Computed values

| Crystal | Symmetry | Case | Theory | Remark | Interstitial I–vacancy binding energy without zero-point correction (positive = attractive) [eV] | I–vacancy binding energy (relative to interstitial I, positive for attraction, with r2SCAN ZPE correction) [eV] |
|---|---|---|---|---|---|---|
| Rh | Fm-3m | I trapped at a vacancy, I next to 12 Rh | PBEsol on rescaled r2SCAN geometries | not checked against measurements; the small cell strains the interstitial, raising its energy | 8.53 | 8.55 |